Relaxed structures from a DFT study of a Si dangling bond (backed by two O and one Si) near the interface of SiO2 on Si(111)

They can include metastable forms and reference structures, such as a clean host or a free molecule. Learned potentials proposed many of the starting structures, and made any amorphous part.

A reaction's end (H8NO85Si182, net moment 1 μB), relaxed in HSE06:
276
Lattice="11.5491 0 0 0 13.3358 0 -0.2515 0.7446 30.4363" pbc="T T T"
Si 9.56 3.628 0.56
Si 7.614 0.212 0.672
Si 11.443 0.281 0.7
Si 1.967 3.45 0.738
Si 0.035 6.902 0.739
Si 3.766 6.936 0.744
Si 1.853 10.274 0.732
Si 5.605 10.336 0.701
Si 9.587 10.254 0.69
Si 3.783 0.389 0.783
Si 5.684 3.596 0.827
Si 7.626 6.858 0.853
Si 7.66 2.47 1.403
Si 11.469 2.505 1.442
Si 7.588 9.168 1.363
Si 1.852 12.518 1.44
Si 1.904 5.716 1.478
Si 9.617 5.806 1.488
Si 11.495 9.135 1.501
Si 3.753 9.151 1.529
Si 5.674 12.525 1.513
Si 9.544 12.47 1.481
Si 5.669 5.814 1.579
Si 3.827 2.498 1.753
Si 7.652 2.465 3.788
Si 11.475 2.483 3.816
Si 1.876 5.762 3.841
Si 9.589 5.793 3.839
Si 7.615 9.149 3.758
Si 11.478 9.13 3.846
Si 1.848 12.486 3.811
Si 9.549 12.469 3.833
Si 5.688 5.81 3.909
Si 3.775 9.137 3.867
Si 5.69 12.488 3.863
Si 3.794 2.475 4.041
Si 9.558 1.357 4.609
Si 7.644 4.688 4.597
Si 11.491 4.684 4.642
Si 1.85 7.999 4.61
Si 5.712 8.044 4.631
Si 9.533 8.03 4.593
Si 3.76 11.366 4.626
Si 7.62 11.353 4.604
Si 11.477 11.361 4.61
Si 1.825 1.35 4.655
Si 5.747 1.357 4.671
Si 3.78 4.708 4.721
Si 1.833 1.337 7.008
Si 5.729 1.344 7.012
Si 9.554 1.35 6.968
Si 3.78 4.694 7.046
Si 7.64 4.689 6.953
Si 11.484 4.683 6.986
Si 1.852 8.003 6.961
Si 5.712 8.032 6.984
Si 9.542 8.022 6.962
Si 3.767 11.347 6.979
Si 7.629 11.343 6.964
Si 11.471 11.351 6.967
Si 9.551 3.574 7.745
Si 11.471 6.911 7.749
Si 1.835 10.223 7.743
Si 3.779 0.229 7.759
Si 7.643 0.221 7.766
Si 11.455 0.224 7.781
Si 1.845 3.567 7.777
Si 5.727 3.578 7.759
Si 3.781 6.921 7.772
Si 7.625 6.907 7.765
Si 5.701 10.249 7.766
Si 9.549 10.238 7.766
Si 1.849 3.56 10.118
Si 5.73 3.569 10.101
Si 9.549 3.574 10.091
Si -0.068 6.904 10.105
Si 3.781 6.904 10.116
Si 7.623 6.904 10.128
Si 1.826 10.206 10.096
Si 5.704 10.239 10.122
Si 9.549 10.234 10.134
Si 3.776 13.545 10.112
Si 7.632 13.551 10.114
Si 11.449 13.552 10.136
Si 3.797 2.449 10.827
Si 7.644 2.438 10.878
Si 11.455 2.454 10.873
Si 1.856 5.786 10.892
Si 5.693 5.783 10.909
Si 9.559 5.797 10.88
Si 3.765 9.126 10.872
Si 7.624 9.129 10.92
Si 11.456 9.106 10.94
Si 1.833 12.421 10.866
Si 5.708 12.452 10.92
Si 9.525 12.448 10.955
Si 7.661 2.43 13.223
Si -0.09 2.455 13.212
Si 3.818 2.47 13.154
Si 1.866 5.787 13.246
Si 9.576 5.802 13.227
Si 3.757 9.129 13.21
Si 1.823 12.406 13.209
Si 5.689 5.779 13.269
Si -0.103 9.091 13.318
Si 7.622 9.128 13.285
Si 5.712 12.457 13.284
Si 9.501 12.454 13.327
Si 1.877 1.333 13.801
Si 7.658 4.663 13.928
Si 5.713 1.372 14.002
Si 3.763 4.641 14.05
Si -0.059 4.672 14.007
Si 1.87 8.001 14.045
Si 5.67 8.026 13.988
Si 3.769 11.336 14.003
Si 9.569 1.357 14.107
Si 9.501 7.981 14.129
Si 11.423 11.332 14.057
Si 7.589 11.32 14.181
Si 1.871 1.23 16.079
Si 7.684 4.64 16.243
Si 5.724 1.347 16.345
Si 5.673 8.074 16.318
Si 3.736 11.33 16.344
Si 3.758 4.237 16.352
Si -0.019 4.699 16.351
Si 1.853 8.031 16.393
Si 11.336 11.305 16.415
Si 9.599 1.395 16.497
Si 9.459 7.898 16.522
Si 7.57 11.307 16.602
Si 0.025 13.546 17.047
Si 3.779 13.563 17.005
Si 1.738 3.313 17.078
Si 5.835 3.553 17.14
Si 7.416 6.773 17.148
Si 1.759 10.267 17.052
Si 7.622 13.605 17.149
Si 9.618 3.675 17.223
Si -0.048 6.912 17.171
Si 9.479 10.104 17.322
Si 5.566 10.214 17.314
H 3.764 5.77 17.506
Si 3.821 7.29 17.497
H 3.716 13.593 18.484
O 0.53 13.734 18.621
O 1.516 2.931 18.691
O 6.071 3.897 18.746
O 6.869 6.476 18.696
O 1.706 10.291 18.683
O 7.415 0.518 18.769
O 9.749 3.934 18.857
O 9.553 9.933 18.977
O 5.274 10.047 18.956
O 4.112 7.722 19.056
Si 1.174 1.574 19.524
Si 0.216 6.851 19.49
Si 6.539 5.179 19.633
H 1.464 4.806 19.67
N 1.503 5.803 19.816
O 10.288 6.304 20.013
Si 4.541 8.99 19.974
O 0.673 8.31 20.108
Si 1.615 9.641 20.144
O 7.956 11.662 20.053
Si 8.003 13.268 20.135
Si 9.532 4.865 20.179
O 2.513 1.063 20.266
O 9.512 13.781 20.339
O 7.931 4.924 20.413
Si 8.89 10.388 20.379
H 2.179 6.062 20.514
O 3.145 9.452 20.644
O 0.098 1.89 20.68
O 5.314 5.394 20.683
O 7.995 9.246 21.08
O 1.014 10.762 21.119
O 5.513 8.664 21.236
Si 10.592 0.921 21.429
O 7.165 13.783 21.378
O 4.75 1.396 21.53
O 10.135 4.21 21.507
O 9.99 10.778 21.473
Si 3.154 1.463 21.685
Si -0.165 11.341 22.023
O 11.334 12.951 22.008
O 2.71 2.97 22.098
Si 6.752 9.242 22.116
Si 5.2 5.557 22.289
Si 6.027 0.914 22.376
O 9.957 1.836 22.609
O 6.639 6.166 22.674
O 1.418 6.989 22.656
O 6.418 10.727 22.653
Si 10.416 3.382 22.846
O 3.936 6.478 22.752
O 2.643 13.793 22.852
H 0.663 7.426 23.05
O 5.121 4.167 23.105
O 0.413 3.396 23.211
O 6.62 2.08 23.305
O 5.598 13.058 23.348
Si 1.976 3.405 23.483
O 7.12 8.46 23.503
O 0.057 10.824 23.523
Si 2.563 6.395 23.632
Si 6.082 11.649 23.925
O 2.396 4.845 24.003
Si 7.033 6.934 24.026
Si 6.012 3.305 24.137
O 9.711 4.068 24.111
Si 2.281 0.741 24.412
O 2.365 2.335 24.63
O 8.427 6.358 24.639
O 0.767 13.639 24.7
O 7.243 4.083 24.802
O 4.854 11.103 24.812
Si 0.756 10.59 24.946
O 2.332 10.908 24.946
O 7.366 11.825 24.9
H 9.878 13.105 24.872
Si 8.659 4.793 25.064
O 5.804 6.648 25.062
O 2.423 7.134 25.073
O 0.635 9.026 25.282
O 5.063 2.834 25.354
O 3.319 13.284 25.361
Si 3.569 11.701 25.587
Si 11.124 13.07 25.634
O 0.027 11.551 26.019
Si 1.501 7.95 26.117
Si 7.565 12.022 26.492
O 9.116 4.667 26.61
Si 5.735 6.279 26.643
Si 5.087 3.249 26.917
O 8.962 11.332 26.929
O 7.551 13.584 26.874
O 5.772 4.713 27.014
O 0.363 7.153 26.97
O 10.957 13.953 26.963
O 7.055 7.006 27.174
O 2.486 8.617 27.214
O 3.783 11.479 27.178
O 4.38 6.825 27.29
O 6.385 11.302 27.294
O 3.626 3.299 27.575
O 5.914 2.143 27.737
O 8.471 2.463 27.839
O 10.938 3.145 27.793
O 10.645 9.387 27.796
O 1.565 1.764 27.931
Si 9.439 3.734 27.896
Si 7.307 1.387 27.988
Si -0.032 1.654 28.049
Si 3.783 8.111 28.035
O 4.911 9.257 28.017
Si 5.031 10.863 28.01
O 9.487 7.065 28.088
Si 10.921 7.803 28.081
Si 9.322 10.279 28.097
O 8.08 9.242 28.218
Si 7.988 7.634 28.292
Si 2.693 2.626 28.696
O 9.265 4.46 29.337
O 7.316 0.761 29.47
O 11.086 1.086 29.495
O 0.014 7.628 29.543
O 3.409 7.714 29.54
O 9.472 11.082 29.483
O 5.066 11.358 29.535
O 3.516 1.572 29.62
O 2 3.809 29.581
O 7.306 7.246 29.684
H 1.615 10.971 29.677
H 5.275 4.354 29.783
